{"compound": "chalcopyrite TlCuS2", "space_group": "I-42d", "system": "share: 33", "method": "HSE06 with 33% exact exchange", "HSE06 bandgap (33% HF exchange) [eV]": 0.34}